NaLaSe2 (sodium lanthanum selenide) in R-3m, no. 166 | r2SCAN | magnetic moment 0.00 Bohr magnetons per atom